First-principles data

With PBEsol, we obtain for PdIr2Y3 [No. 65] an incompressibility of 128 GPa. Calculations on ZrAg3NaSe2S2 [No. 35] with BLYP yield an incompressibility of 24 GPa. Calculations on Hg2ZnCo3Zr3 [No. 38] with MACE-MPA-0 (machine-learned potential) yield an incompressibility of 128 GPa. With bond-order (force field), we obtain for ZnCd4Te5 [No. 8] an incompressibility of 40 GPa. Calculations on ZnPtSr [No. 194] with AM05 yield an incompressibility of 66 GPa. Calculations on Al2CuAsSe2 [No. 22] with r²SCAN yield an incompressibility of 73 GPa. Calculations on Zn2RuSi [No. 194] with PBEsol yield an incompressibility of 152 GPa. Calculations on Al2W2Mo3Ta [No. 107] with PBEsol yield an incompressibility of 221 GPa. With SevenNet-0 (machine-learned potential), we obtain for PtRh8 [No. 139] an incompressibility of 264 GPa. With PBEsol, we obtain for HfTiMoCu [P4mm] an incompressibility of 152 GPa. With PET-OMat-S (machine-learned potential), we obtain for Hf3Ba3As5P [No. 8] an incompressibility of 66 GPa. Calculations on Cu3YMg3 [No. 176] with PET-MAD-S 1.6 (machine-learned potential) yield an incompressibility of 51 GPa. With r²SCAN, we obtain for Rh2Zr2SbAs [No. 115] an incompressibility of 153 GPa. With r²SCAN, we obtain for Zn2Au2ScSr [No. 12] an incompressibility of 69 GPa. With SevenNet-0 (machine-learned potential), we obtain for PdCo2Sc3 [No. 123] an incompressibility of 132 GPa. With PET-OMat-S (machine-learned potential), we obtain for Cr4NbTa11 [No. 221] an incompressibility of 191 GPa. Calculations on KInTe2 [I-42d] with SevenNet-0 (machine-learned potential) (remark: doubtful: the cell is unstable against strain in DFT) yield an incompressibility of 16 GPa. With PBEsol, we obtain for BiHfMg [No. 139] an incompressibility of 67 GPa. Calculations on Al2BaS4 [No. 125] with PBEsol yield an incompressibility of 36 GPa. Calculations on Al3Mn3Si2Ge [No. 42] with SevenNet-0 (machine-learned potential) yield an incompressibility of 158 GPa. With PBEsol, we obtain for PtCaBa [No. 129] an incompressibility of 38 GPa. With PET-MAD-S 1.6 (machine-learned potential), we obtain for PdZr6Te2 [No. 189] an incompressibility of 118 GPa. With PET-OMat-S (machine-learned potential), we obtain for Mn5Ta [No. 65] an incompressibility of 154 GPa. Calculations on Ga2Ti5N3 [No. 166] with PBEsol yield an incompressibility of 185 GPa.